Calculated properties

Calculations on orthorhombic IrTa [Pmma] with SG4 yield a density of electronic states g(E) within roughly 0.4 eV on either side of the Fermi level of 0.770 states/eV per atom.
Calculations on Co4Ge6SnSi [Cm] with PET-OMat-S (machine-learned potential) yield a compression modulus of 122 GPa.
With r²SCAN, we obtain for a (100) film of ScNiC2 (about 8 Å thick) a calculated VBM–CBM gap of 0.00 eV.
With DD-RSH-CAM, we obtain for the neutral In vacancy (VIn) in tetragonal ordered In₀.₂₅Al₀.₇₅P [P4̄m2] (64-atom host supercell) a calculated largest gap near EF of 0.885 eV, a total magnetic moment per cell of 1 μB and a maximum site-projected spin moment of 0.097 μB.
Calculations on the neutral Mo vacancy (VMo) in monoclinic AlMoTa₂N₂ [P2₁/m] (24-atom host supercell) with LDA yield a density of electronic states g(E) within roughly 0.4 eV on either side of the Fermi level of 0.342 states/eV per atom.
Calculations on the neutral vanadium vacancy (Vac_V) in tetragonal Al₂VNb [P4/mmm] (vs. pure elements, 32 atoms/cell) with mBEEF (remark: doubtful: it includes the strain energy of another functional's geometry) yield a formation energy E_f of 1.37 eV.
With PBE0, we obtain for a substitutional C impurity at the Ge site (CGe) (next to 2 Si and 2 Sn) in monoclinic Sn₃Ge₂Si₇ [Pm] (substituted fraction x = 1/4) a calculated largest gap near EF of 0.845 eV and a calculated electronic gap between occupied and empty levels of 0.845 eV.
Calculations on orthorhombic PdRh₄(001) surface [Immm] (thickness t = 20.2 Å) with r²SCAN yield a surface energy of 2.64 J m⁻².
With rev-vdW-DF2, we obtain for monoclinic Sn₃PbS₄ [Pm] a V/N of 24.7 Å³/atom.
With PET-OMat-S (machine-learned potential), we obtain for cubic AlMn₂Ti(110) surface [Fm3̄m] (thickness t = 6.2 Å) a surface energy of 2.09 J m⁻².
Calculations on tetragonal GaMnNi₂ [I4/mmm] with MS0 yield a density of electronic states g(E) within roughly 0.2 eV on either side of the Fermi level of 0.378 states/eV per atom, an average band velocity magnitude at EF of 6.409 10⁵ m/s, a spin polarization P close to the Fermi level of 3.52 % and a maximum site-projected spin moment of 3.565 μB. In experiments on GaMnNi2 (L2_1, Fm-3m), the ordered moment is 2.74 μB (for Mn, extrapolated to 0 K by fit, polarised neutron scattering).
Calculations on orthorhombic Ni₂CoMo₃Si₃(100) surface [Imm2] (thickness t = 7.4 Å) with r2SCAN+rVV10 yield a density of electronic states g(E) within roughly 0.2 eV on either side of the Fermi level of 0.704 states/eV per atom.
With PET-OMat-S (machine-learned potential), we obtain for a substitutional Zn impurity at the Al site (ZnAl) (site 2 of 3) in monoclinic ordered In₀.₅Al₀.₅N [Cm] (substituted fraction x = 1/8) a ΔE_sub of 3.42 eV.
With rVV10, we obtain for a neutral native Se interstitial (Seᵢ) in monoclinic gallium(III) selenide (Ga₂Se₃) [C2/m] (30-atom supercell, Ga-rich conditions) a formation energy E_f of 1.58 eV.
Calculations on tetragonal Ag₂MgGeSe₄(100) surface [I4̄] (thickness t = 5.9 Å) with HSE yield an ionization potential of 6.11 eV.
With vdW-DF3-opt2, we obtain for tetragonal AlZn₄Sc₅(101) surface [P4/mmm] (thickness t = 13.0 Å) (remark: doubtful: it includes the strain energy of another functional's geometry) a surface energy of 1.70 J m⁻².
With r²SCAN, we obtain for a neutral H interstitial (Hᵢ) in hexagonal Ir₆WNb [P6̄m2] (vs. pure elements, 24 atoms/cell) a formation energy E_f of 0.88 eV.
Calculations on monoclinic SnPbSSe(010) surface [P2₁/m] (thickness t = 6.3 Å) with TPSS yield a conduction band minimum below the vacuum level of 3.74 eV.
With MACE-MPA-0 (machine-learned potential), we obtain for the (100) surface of La4Sn2O [I4/mmm] (9.6 Å film) a surface energy of 0.68 J m⁻².
Calculations on a substitutional Mn impurity at the Fe site (MnFe) in cubic ordered Hf₀.₅Zr₀.₅Fe₂ [F4̄3m] (substituted fraction x = 1/16) with GGA-PBEsol yield a ΔE_sub of 0.17 eV.
Calculations on cubic Y₄O [Pm3̄m] with GGA-PBEsol yield a density of electronic states g(E) within roughly 0.4 eV on either side of the Fermi level of 1.117 states/eV per atom.
Calculations on a substitutional Al impurity at the Si site (AlSi) in orthorhombic scandium monosilicide (ScSi) [Pnma] (substituted fraction x = 1/16) with AM05 yield a density of electronic states g(E) within roughly 0.4 eV on either side of the Fermi level of 0.544 states/eV per atom.
With WC, we obtain for a substitutional Ni impurity at the Fe site (NiFe) (site 2 of 2) in tetragonal PdPt₅Fe₄ [P4/mmm] (25% Ni doping) a density of electronic states g(E) within roughly 0.4 eV on either side of the Fermi level of 1.097 states/eV per atom, a spin polarization P close to the Fermi level of -20.54 %, a total magnetic moment per cell of 11.22 μB and a maximum site-projected spin moment of 2.986 μB.
Calculations on a neutral Pt-on-Al antisite in Ba2CaPt7Al2 [R-3m] (48-atom cell) with r²SCAN yield a mean radial displacement of the defect's first coordination shell (positive outward) of 0.138 Å and a greatest distance moved by any host atom of 0.185 Å.